Computed values

When ordered Zr₀.₅Ti₀.₅N (P6̄m2) (started as P-6m2) is calculated with PBE, the density of states within about 0.2 eV of the Fermi level is 0.287 states/eV per atom.
When InBN₂ (P6̄2m) is calculated with rev-vdW-DF2, the electron effective mass is 0.27 m_e.